Crystal & Case & Method & Remark & Result \\
\hline
Al(CH3)3 on Si(111) with every top-layer Si atom capped by one F & molecular adsorption, coverage 0.87 nm⁻² & rev-vdW-DF2//r2SCAN+rVV10 & not checked against measurements; an idealized termination; counts from the monomer, though the vapour can be largely dimers & adsorption energy, defined as E(adsorbate/surface) − E(surface) − E(free adsorbate) -0.33 eV \\
SiI3CH2CHCH2 on Si-terminated NiSi2(111) & - & rev-vdW-DF2 & this method missed its lab check & energy of adsorption (negative = exothermic) -1.31 eV; formation energy relative to CH4(g), SiH4(g), HI(g) and H2(g) -0.50 eV \\
HCl adsorbate on hydroxylated monoclinic HfO2(-111) with surface densities of 2.3 nm⁻² terminal OH, 2.3 nm⁻² bridging OH and 2.3 nm⁻² H2O & molecular adsorption, coverage 0.76 nm⁻² & RPA@PBEsol//r2SCAN+rVV10 & not checked against measurements; at best metastable, as a reacted form is lower in r2SCAN+rVV10 & adsorption energy, defined as E(adsorbate/surface) − E(surface) − E(free adsorbate) -0.19 eV \\
F2 adsorbed on fluorinated β-Ga2O3(010), with 2.9 terminal F and 8.7 bridging F per nm² & coverage 0.73 per nm², intact & HSE06-D3//r2SCAN+rVV10 & not checked against measurements; the surface is metastable, as it has a lower form; at best metastable, as a reacted form is lower in r2SCAN+rVV10 & adsorption energy, defined as E(adsorbate/surface) − E(surface) − E(free adsorbate) -0.04 eV \\
adsorption system of ZrCl4 on hydroxylated Y2O3(111) (bixbyite), 3.1 bridging OH nm^-2 & molecular adsorption, coverage 0.52 nm⁻² & ωB97M-V//r2SCAN+rVV10 & not checked against measurements; at best metastable, as a reacted form is lower in r2SCAN+rVV10; a bond of the surface opens & adsorption energy, defined as E(adsorbate/surface) − E(surface) − E(free adsorbate) -3.71 eV \\
tBuOH adsorbed on α-cristobalite SiO2(101) with 4.9 single silanols per nm² & molecular adsorption, coverage 0.61 nm⁻² & rev-vdW-DF2//r2SCAN+rVV10 & the same calculation in r2SCAN+rVV10 missed its lab check & adsorption energy, defined as E(adsorbate/surface) − E(surface) − E(free adsorbate) -0.91 eV \\
RuCp2 adsorbed on hydroxylated monoclinic ZrO2(-111), with 4.5 bridging OH per nm² & coverage 0.75 per nm², intact & RPA@PBEsol//r2SCAN+rVV10 & not checked against measurements & adsorption energy, defined as E(adsorbate/surface) − E(surface) − E(free adsorbate) -0.64 eV \\
H2O adsorbed on fluorinated wurtzite ZnO(10-10), with 11.9 F per nm² & coverage 0.75 per nm², intact & r2SCAN+rVV10 & not checked against measurements; the surface is metastable, as it has a lower form & adsorption energy, defined as E(adsorbate/surface) − E(surface) − E(free adsorbate) -0.88 eV \\
SiCl3CH3* on Si-terminated C54-TiSi2(111) & - & r2SCAN+rVV10//rev-vdW-DF2 & the same calculation in rev-vdW-DF2 missed its lab check & energy of adsorption (negative = exothermic) -0.40 eV; formation energy relative to CH4(g), SiH4(g), HCl(g) and H2(g) -2.89 eV \\
Hf(NMe2)4 adsorbed on bare cubic TaN(100), distorted & coverage 0.65 per nm², intact & rev-vdW-DF2 & the same calculation in r2SCAN+rVV10 missed its lab check; the thin slab distorts; the surface is metastable, as it has a lower form & adsorption energy, defined as E(adsorbate/surface) − E(surface) − E(free adsorbate) -3.44 eV \\
SiF3N(CH3)2 adsorbed on Ni-terminated δ-Ni2Si(100) (axes b < a < c) & - & RPBE//rev-vdW-DF2 & the same calculation in rev-vdW-DF2 missed its lab check & energy of adsorption (negative = exothermic) -0.02 eV; formation energy relative to CH4(g), NH3(g), SiH4(g), HF(g) and H2(g) -1.67 eV \\
AlMe2Cl adsorbed on TiN(111), with a full layer of O in the places of the next N & molecular adsorption, coverage 1.08 nm⁻² & RPA@PBEsol//r2SCAN+rVV10 & not checked against measurements; partly dissociated, with a bond stretched by over 18%; an idealized termination; counts from the monomer, though the vapour can be largely dimers; a bond of the surface opens & adsorption energy, defined as E(adsorbate/surface) − E(surface) − E(free adsorbate) -1.31 eV \\